First-principles data

cation-codoped polar orthorhombic Hf0.5Zr0.5O2 containing Ca (6.25% of cation sites) and W (6.25% of cation sites), 0 GPa, Hf14Zr14Ca2W2O64 quasirandom supercell, single configuration
functional: LDA
remark: not checked against measurements
mean electronic dielectric constant: 5.43

gaseous MoO(N(SiH3)2)(OH)Br2
functional: ωB97X-D3(BJ)
molecular dipole moment: 2.74 D

CoSi2 (space group Fm-3m, cubic), point defect Cr(Co)
functional: PBEsol
remark: not checked against measurements; it's magnetic in only some functionals
formation energy relative to the most stable Cr site in the extreme Co-rich limit, where a native defect has zero formation energy: 2.25 eV
formation energy relative to the most stable Cr site in the extreme Si-rich limit, where a native defect has zero formation energy: 1.40 eV
ΔE_f relative to the most stable Cr site (midpoint chemical potentials): 1.82 eV

gaseous SiF3Br, name: bromotrifluorosilane
functional: r2SCAN-D4//ωB97X-D3(BJ)
remark: this method's mean absolute error is over its lab check's limit
vertical IE: 11.99 eV

amorphous InGaZnO4, In atom (bonded to 6 O; 3.77 Å from the defect) at an O vacancy holding one H (charge -1; as H on metal; the missing O was bonded to 1 In, 1 Ga and 1 Zn; nearest metals Ga at 1.4 Å, In at 1.7 Å, Zn at 2.2 Å, Zn at 3.3 Å and In at 3.5 Å)
functional: r2SCAN
remark: such values missed their lab check, which had only other elements; a learned potential made the glass; metals trap two of the electrons, and in HSE06 such forms are almost never as stable as charge +1
¹¹⁵In C_Q: -260 MHz
quadrupole asymmetry parameter η: 0.79

gas-phase dissociative ionization e⁻ + HfCp(NH2)2 → HfCp(NH2) + NH2⁺ + 2 e⁻
functional: B2GP-PLYP-D3(BJ)//ωB97X-D3(BJ)
remark: not checked against measurements
thermodynamic threshold energy at 0 K: 15.55 eV

V_O near the SiO2/4H-SiC(1-100) interface, distance to interface 2 = 4.6 Å, in a-SiO2, Si coordination number 2
functional: HISS
remark: one site in one model; not converged with the cell's size; the same calculation in HSE06 missed its lab check
effective U for charge state +1: 0.46 eV

gaseous Si(OMe)(OEt), name: ethoxo(methoxo)silicon
functional: CCSD(T)//ωB97X-D3(BJ)
remark: not checked against measurements
vertical IE: 9.17 eV
adiabatic IP: 8.49 eV